Compound; Case; Functional; Remark; Adsorption energy before reaction (negative if bound) [eV]; Reaction energy (from the separated reactants to the product) [eV]
mono-Cl-terminated Si(100)-(2×1) (one Cl bonded to each dimer atom); "etch step (*Si)2SiCl2 + Cl2(g) → (*Si)SiCl3 + *SiCl (Cl2 breaking the Si-Si back bond; once the site has reacted with 1 Cl2), 1.18 nm² cell"; r2SCAN+rVV10; "not checked against measurements; includes the strain of a crowded layer"; -0.22; -2.76